CoNiCu5 (No. 15) / r²SCAN (remark: doubtful) / mixing enthalpy with respect to Immm Co2Cu5 and Immm Ni2Cu5 -6.025 meV per atom
CoNi3Cu10 (No. 5) / HSE (remark: doubtful: it includes the strain energy of another functional's geometry) / mixing enthalpy with respect to Immm Co2Cu5 and Immm Ni2Cu5 -22.08 meV per atom